Computed values

compound  functional  remark  result
bilayer AuAgCl4  r²SCAN+rVV10  this method failed a lab check: normal stiffness  normal stiffness 47.0 GPa/nm
Fd-3m C(100)/Fd-3m Gd2Ti2O7(100) interface  r²SCAN+rVV10 with HSE06 band edges  4f levels left out  valence offset (film less substrate) 0.90 eV; conduction offset (film less substrate) 1.71 eV